Calculated properties

- TlNi₂Fe₆LaSb₂₄ in R3̄: r2SCAN incompressibility 92 GPa
- Mg2Al2Ta2O9 in P-3c1: HSE06 computed E_gap 1.88 eV
- WAuCuTe₄ in I222, temperature: 600, bands: hse06, carriers: holes, doping: 19: perturbation theory (r²SCAN) ε∞ (AMSET input) 9.8
- AlMo₂Nb in P4₁22: r2SCAN energy width of the hyperbolic regime 0.00 eV, C*ab 2, L* colour parameter 79, redness (a*) 1, b* value -1, minimum plasma energy over polarizations 2.22 eV
- VWO4 in P2/c: HSEsol magnetic moment 0.00 μB per atom
- SnZrO₄ in P2/c, temperature: 300: Boltzmann equation in r²SCAN Tr(κL)/3 (r2SCAN, T = 300 K) 12.8 W/(m·K), lattice thermal conductivity along the least conductive direction at 300 K (BTE, r2SCAN) 10.25 W/(m·K), highest-to-lowest directional ratio of lattice thermal conductivity κl at 300 K obtained by solving the BTE with r2SCAN force constants 1.40, mean relative phonon linewidth at 300 K (BTE, r2SCAN) 1.33 %, off-diagonal share of the lattice thermal conductivity at 300 K from r2SCAN Boltzmann transport 2.94 %
- Tl₃AsS₃ in P2₁3: HSE06 computed E_gap 2.07 eV
- Lu2Al3C3N in P63/mmc: r2SCAN incompressibility 176 GPa
- ZnAg₃Pd₂ in P4/mmm, spin-orbit: if heavy: r2SCAN electrical resistivity due to phonon scattering at 300 K in the direction of highest conductivity (r²SCAN plus any spin-orbit coupling correction) 2.39 μΩ cm, r2SCAN electrical resistivity anisotropy ratio (max/min, including any SOC correction) 1.13, Ziman resistivity ρe-ph at T = 77 K (r²SCAN plus SOC correction, if any) 0.47 μΩ cm, relative increase in electron-phonon resistivity with temperature at 300 K in r²SCAN (spin-orbit correction included, if any) 0.352 % per K, τ_Drude(300 K) 37.1 fs, r2SCAN plasma frequency 7.14 eV
- Cu2NiTiO4 in P2/c: r²SCAN+DMFT at 600 K with no U on the anions optical absorption edge of the insulator at α = 5 μm⁻¹ from dynamical mean-field theory 1.9 eV, DMFT solar absorptance of a 200 nm film 45 %, DMFT absorption coefficient at 633 nm 6.7 per μm, 633 nm optical reflectivity within DMFT 27 %, paramagnetic band gap in the DMFT optical calculation 1.5 eV
- TiAcO₃ in Pnma, wavelength: 633, thickness: 10: r²SCAN, from the optical spectrum Drude plasma energy ħω_p 2.06 eV
- Sc₂Ca₂N₃ in R3̄m, spin-orbit: if heavy: r2SCAN ρph(300 K) along the most conductive axis 4.08 μΩ cm, ρ_max/ρ_min over crystal directions 167.32, Ziman resistivity ρe-ph at T = 77 K (r²SCAN plus SOC correction, if any) 0.39 μΩ cm, relative increase in electron-phonon resistivity with temperature at 300 K in r²SCAN (spin-orbit correction included, if any) 0.446 % per K, Drude momentum relaxation time of electrons at 300 K in r2SCAN, with any spin-orbit coupling correction included 153.9 fs, Drude plasma frequency from r2SCAN, SOC-corrected where applicable 2.28 eV